DFT results

Q: What does PBEsol (partly with r²SCAN force constants) + T-matrix and Boltzmann transport give for the point defect Rh_Si in diamond cubic Si (zero net charge, N↑ − N↓ = 1) (remark: the same calculation in r2SCAN missed its lab check; leaves out scattering by the defect's spin or reorientation; rough, as its electronic state depends on the k-points)?
A: The lattice thermal conductivity κ_L (300 K, 1e17 defects/cm³) is 129 W/(m·K), the lattice thermal conductivity κ_L (300 K, 1e18 defects/cm³) is 119 W/(m·K), the κ_L at 300 K with 1 × 10¹⁹ defects/cm³ is 88.9 W/(m·K) and the κ_latt(300 K) at a defect concentration of 1×10²⁰ cm⁻³ is 44.1 W/(m·K).

Task: estimate the PBEsol (partly with r²SCAN force constants) + T-matrix and Boltzmann transport result for interstitial Ta in zinc-blende GaAs [F-43m] (charge +2, 3 unpaired electrons, no free-carrier scattering, 1e20 defects/cm³) (remark: the same calculation in r2SCAN missed its lab check on dopants that give free carriers; the defect's scattering is probably a little low; leaves out scattering by the defect's spin or reorientation).
Answer: κ_L (300 K, boundary MFP 20 nm) 4.33 W/(m·K), κ_L (300 K, boundary MFP 100 nm) 7.76 W/(m·K) and κ_L (300 K, boundary MFP 1000 nm) 12.6 W/(m·K)

Q: What does HSE06 (partly with r²SCAN force constants) + T-matrix and Boltzmann transport give for the point defect H_O in monoclinic ZrO2 (threefold-coordinated O site, -1 charge state, free-carrier scattering neglected, defect concentration 1×10²⁰ cm⁻³, directionally averaged) (remark: the same calculation in r2SCAN missed its lab check on dopants that give free carriers; the defect's scattering is probably a little low; the change in the bonds probably reaches beyond the atoms calculated; the host's anharmonic force constants fit less well than usual)?
A: The lattice thermal conductivity at 300 K with defect scattering from force-constant changes only is 8.91 W/(m·K).

Q: What does HSE06 (partly with r²SCAN force constants) + T-matrix and Boltzmann transport give for the point defect Ni_In in bixbyite In2O3 [Ia-3, cubic] (In site of S6 symmetry, q = -1, 2 unpaired e⁻, no free-carrier scattering, n_d = 1×10²⁰ cm⁻³) (remark: the same calculation in r2SCAN missed its lab check on dopants that give free carriers; the defect's scattering is probably a little low; leaves out scattering by the defect's spin or reorientation)?
A: The lattice thermal conductivity at 300 K with defect scattering from force-constant changes only is 12.5 W/(m·K).

Task: estimate the HSE06 (partly with r²SCAN force constants) + T-matrix and Boltzmann transport result for the point defect Hf_Si in β-Si3N4 [P6_3/m, hexagonal] (net charge -2 per defect, number density 1 x 10^20/cm^3, scattering by free charge carriers excluded) (remark: the same calculation in r2SCAN missed its lab check on dopants that give free carriers; the defect's scattering is probably a little low; this method makes the pure crystal's conductivity far too high).
Answer: κ_L (⊥ c, 300 K) 39.5 W/(m·K) and κ_L ∥ c at 300 K 64.9 W/(m·K)

Task: estimate the PBEsol (partly with r²SCAN force constants) + T-matrix and Boltzmann transport result for the point defect Sc_Zn in Ga1 In1 O4 Zn1 [R3m, rhombohedral] (ordered approximant, net defect charge +1 e, 1×10²⁶ defects/m³, e-ph scattering omitted) (remark: the same calculation in r2SCAN missed its lab check on dopants that give free carriers; the defect's scattering is probably a little low; the real, disordered material conducts heat much less well).
Answer: κ_L ∥ c at 300 K 16.3 W/(m·K)

Q: What does PBEsol (partly with r²SCAN force constants) + T-matrix and Boltzmann transport give for the point defect Gd_C in 4H-SiC [P6_3mc, hexagonal] (4H structure, Gd displaced from the quasi-cubic C site on relaxation, defect charge +2, 1 unpaired spin, no electron-phonon scattering, defect density 1e20 cm^-3, orientationally averaged) (remark: the same calculation in r2SCAN missed its lab check on dopants that give free carriers; the defect's scattering is probably a little low; leaves out scattering by the defect's spin or reorientation; may not be converged in the phonon mesh; from a small supercell, whose images affect the defect strongly; rough, as its distortion may be an artifact of one k-point)?
A: The κ_L (300 K, boundary MFP 20 nm) is 19.3 W/(m·K), the κ_L (300 K, boundary MFP 100 nm) is 33.3 W/(m·K) and the κ_L (300 K, boundary MFP 1000 nm) is 44.5 W/(m·K).

Task: estimate the PBEsol (partly with r²SCAN force constants) + T-matrix and Boltzmann transport result for the point defect Pb_Ga in wurtzite GaN [P6_3mc, hexagonal] (net charge -1 per defect, number density 1 x 10^20/cm^3, scattering by free charge carriers excluded) (remark: the same calculation in r2SCAN missed its lab check on dopants that give free carriers; the defect's scattering is probably a little low).
Answer: κ_L (⊥ c, 300 K) 72.9 W/(m·K) and κ_L ∥ c at 300 K 70.1 W/(m·K)